NH3 adsorbed on the (111) face of iridium with an existing adlayer of 3.1 acac/nm², 1.61 nm² cell, acac: acetylacetonate
functional: r²SCAN+rVV10//rev-vdW-DF2
remark: the same calculation in rev-vdW-DF2 missed its lab check on clean surfaces; the layer rearranges into a higher form than its reference, and a lower one may exist; the layer has a lower arrangement that the search missed; the search may have missed a lower arrangement of the layer; the clean surface's cell may differ in width
E_ads − E_ads(clean surface), positive if weaker: 0.41 eV

Cp adsorbed on Al/Ni-terminated NiAl(110) precovered with 3.7 I per nm², 1.64 nm² cell
functional: RPBE//rev-vdW-DF2
remark: the same calculation in rev-vdW-DF2 missed its lab check on clean surfaces; the clean surface's cell may differ in width
E_ads − E_ads(clean surface), positive if weaker: 0.04 eV

Cu(acac)2 adsorbed on Al-terminated θ-CuAl2(001) precovered with 21.9 Cu per nm², 1.83 nm² cell, acac: acetylacetonate
functional: RPBE//rev-vdW-DF2
remark: the same calculation in rev-vdW-DF2 missed its lab check on clean surfaces; the surface itself rearranges; the layer rearranges into a lower form than its reference; an adsorbed state may be short-lived; it may split as it lands; a bond is so stretched that an adsorbate may be little more than its pieces; the layer is metastable
E_ads − E_ads(clean surface), positive if weaker: 1.22 eV

Ru(CH2CHCHCH) adsorbed on Ru(0001) precovered with 11.8 O per nm², 1.02 nm² cell
functional: rev-vdW-DF2
remark: this method missed its lab check on clean surfaces; it binds differently on the clean surface
E_ads − E_ads(clean surface), positive if weaker: 1.47 eV

(CH3)3CN adsorbed on Mo(110) precovered with 9.1 O per nm², 1.75 nm² cell
functional: optB88-vdW//rev-vdW-DF2
remark: the same calculation in rev-vdW-DF2 missed its lab check on clean surfaces; the clean surface's cell may differ in width
E_ads − E_ads(clean surface), positive if weaker: 0.35 eV

Rh(CH2CHCH2)3 adsorbed on NH-precovered Rh(111) with 3.8 NH per nm², 1.57 nm² cell
functional: r²SCAN+rVV10//rev-vdW-DF2
remark: the same calculation in rev-vdW-DF2 missed its lab check on clean surfaces; it may split as it lands; the slab's lower magnetic state isn't used; it binds differently on the clean surface
E_ads − E_ads(clean surface), positive if weaker: 0.31 eV

CH(ads) on Si-terminated t-MoSi2(112) with preadsorbed Si (7.3 nm⁻²), 1.24 nm² cell
functional: r²SCAN+rVV10//rev-vdW-DF2
remark: the same calculation in rev-vdW-DF2 missed its lab check on clean surfaces; the surface itself rearranges; the search may have missed a lower arrangement of the layer
E_ads − E_ads(clean surface), positive if weaker: 0.33 eV

SiF adsorbed on Si-terminated C54 TiSi2(111) with 8.8 × 10¹⁴ atoms/cm² of predeposited Si, 1.36 nm² cell
functional: RPBE//rev-vdW-DF2
remark: the same calculation in rev-vdW-DF2 missed its lab check on clean surfaces; an adsorbed state may be short-lived
E_ads − E_ads(clean surface), positive if weaker: 0.28 eV

SiH3Cl adsorbed on Ni/Si-terminated NiSi(111) precovered with 1.9 (Cp) per nm², 1.54 nm² cell
functional: RPBE//rev-vdW-DF2
remark: the same calculation in rev-vdW-DF2 missed its lab check on clean surfaces; an adsorbed state may be short-lived; the clean surface's cell may differ in width
E_ads − E_ads(clean surface), positive if weaker: -0.09 eV

N2 adsorbed on Co/Si-terminated CoSi(100) precovered with 9.4 SiCl per nm², 1.17 nm² cell
functional: RPBE//rev-vdW-DF2
remark: the same calculation in rev-vdW-DF2 missed its lab check on clean surfaces; it binds differently on the clean surface
E_ads − E_ads(clean surface), positive if weaker: 0.63 eV

SiH2I2 adsorbed on Si-terminated PtSi(011) (axes b < a < c) precovered with 6.3 Cl per nm², 1.58 nm² cell
functional: RPBE//rev-vdW-DF2
remark: the same calculation in rev-vdW-DF2 missed its lab check on clean surfaces; the surface itself rearranges; it binds differently on the clean surface
E_ads − E_ads(clean surface), positive if weaker: -0.07 eV